First-principles data

Calculations on tetragonal CsGdTe4 (space group P4/nbm, tetragonal) with r2SCAN yield a magnetic moment of 1.2 μB/atom.